First-principles data

| compound | space group | system | method | remark | mean outward shift of the defect site's first shell of neighbours [Å] | largest shift of a host atom [Å] |
|---|---|---|---|---|---|---|
| cobalt nickel silicide (CoNiSi$_2$) | Pmn2$_1$ | neutral antisite Si on the Co sublattice (Si$_\text{Co}$), -1.5% biaxial strain in the (100) plane of the ordered structure, 32-atom supercell | DFT (PBEsol) | - | 0.052 | 0.258 |
| InBP$_2$ | R3m | neutral In vacancy (V$_\text{In}$), 28-atom host supercell | DFT (PBEsol) | - | -0.413 | 0.606 |
| magnesium tin oxide (MgSn$_2$O$_3$) | P2$_1$/m | neutral antisite Mg on the Sn sublattice (Mg$_\text{Sn}$) (site 1 of 2), 24-atom host supercell | PBE+D3(BJ) | - | -0.005 | 0.053 |
| Au-Cu-Sn compound AuCu$_2$Sn$_3$ | P$\bar{1}$ | neutral antisite Cu on the Sn sublattice (Cu$_\text{Sn}$) (next to 2 Au and 4 Cu), 24-atom host supercell | DFT (PBEsol) | - | -0.103 | 0.180 |
| B27 TiSi | - | neutral Ti vacancy (V$_\text{Ti}$), 32-atom host supercell | DFT (PBEsol) | - | -0.095 | 0.135 |
| gallium aluminum arsenide (GaAl$_2$As$_3$) | P3m1 | neutral antisite As on the Ga sublattice (As$_\text{Ga}$), 24-atom host supercell | r2SCAN meta-GGA | - | 0.133 | 0.185 |
| Ba2PtAuAs2 | P-6m2 | neutral Au vacancy, 24-atom cell | DFT (PBEsol) | - | -0.031 | 0.051 |
| Ta$_2$NbSe$_2$Te$_4$ | Cm | neutral antisite Nb on the Te sublattice (Nb$_\text{Te}$) (site 2 of 4), 27-atom host supercell | PBE+D3(BJ) | - | 0.037 | 0.231 |
| ordered ScGa$_{0.5}$Al$_{0.5}$O$_3$ | R3 | neutral Sc vacancy (V$_\text{Sc}$) (site 1 of 2), 40-atom host supercell | r2SCAN meta-GGA | - | 0.140 | 0.267 |
| gamma-Co$_2$SiO$_4$ | - | neutral antisite Si on the Co sublattice (Si$_\text{Co}$), 28-atom host supercell | DFT (PBE) | - | -0.241 | 0.430 |
| europium osmium antimonide (EuOs$_4$Sb$_{12}$) | Im$\bar{3}$ | neutral Os vacancy (V$_\text{Os}$), 34-atom host supercell | DFT (PBE) | - | -0.017 | 0.042 |
| ordered MoSe$_{1.5}$Te$_{0.5}$ | Pmm2 | neutral Te vacancy (V$_\text{Te}$), 24-atom host supercell | PBE+D3(BJ) | - | -0.091 | 0.115 |
| ordered In$_{0.5}$Al$_{0.5}$As | R3m | neutral In vacancy (V$_\text{In}$) (site 1 of 2), 32-atom host supercell | DFT (PBEsol) | - | -0.338 | 0.407 |
| calcium ruthenium germanide (CaRu$_2$Ge$_2$) | I4/mmm | neutral Ge vacancy (V$_\text{Ge}$), 25-atom host supercell | DFT (PBE) | - | -0.262 | 0.323 |
| GaAlNP | P3m1 | neutral antisite Ga on the N sublattice (Ga$_\text{N}$), 36-atom host supercell | DFT (PBEsol) | - | 0.276 | 0.323 |
| titanium tantalum carbide (TiTaC$_2$) | P4/mmm | neutral C vacancy (V$_\text{C}$) (next to 2 Ta and 4 Ti), 32-atom host supercell | DFT (PBE) | - | 0.110 | 0.115 |
| Ba$_2$SrCdGe$_4$Si | Cm | neutral antisite Sr on the Ba sublattice (Sr$_\text{Ba}$) (13-fold site), 27-atom host supercell | DFT (PBEsol) | - | -0.017 | 0.072 |
| tantalum cobalt antimonide (TaCoSb) | F$\bar{4}$3m | neutral Ta vacancy (V$_\text{Ta}$), 24-atom host supercell | DFT (PBE) | - | 0.144 | 0.144 |
| ordered InGa$_{0.5}$Al$_{0.5}$O$_3$ | R3 | neutral Ga vacancy (V$_\text{Ga}$), 40-atom host supercell | DFT (PBE) | - | 0.188 | 0.312 |
| HfCoNiSi2 | I-4m2 | neutral Ni-on-Co antisite, 25-atom cell | DFT (PBE) | - | 0.013 | 0.014 |
| manganese boride (MnB$_2$) | P6/mmm | neutral Mn vacancy (V$_\text{Mn}$), 24-atom host supercell | DFT (PBE) | not the ground state | -0.034 | 0.042 |
| Ti | Fm$\bar{3}$m | neutral single vacancy (V$_\text{Ti}$), 27-atom host supercell | DFT (PBEsol) | - | 0.043 | 0.043 |
| zirconium tungsten carbide (ZrWC) | P3m1 | neutral W vacancy (V$_\text{W}$), 27-atom host supercell | r2SCAN meta-GGA | - | 0.064 | 0.085 |
| rock-salt AgBr | - | neutral Ag vacancy (V$_\text{Ag}$), 32-atom host supercell | DFT (PBE) | - | 0.106 | 0.106 |